First-principles data

Task: estimate the RPBE on r2SCAN+rVV10 geometries result for a short-circuited Pt(111)/Hf<sub>0.5</sub>Zr<sub>0.5</sub>O<sub>2</sub>(111)/Pt(111) capacitor with the film in the ferroelectric Pca2_1 phase (6 cation planes thick, ordered alloy, fcc Pt strained to fit the film, abrupt single-domain model, polarization counted from cubic fluorite, with Y in place of all the outermost cations and 1/2 O removed for each outermost cation at its top interface) (remark: not checked against measurements; an electrode reconstructed).
Answer: Φ<sub>Bn</sub>(P↑) − Φ<sub>Bn</sub>(P↓), averaged over both interfaces -0.33 eV and ΔE (P<sub>up</sub> state minus P<sub>down</sub> state) -0.15 J m-2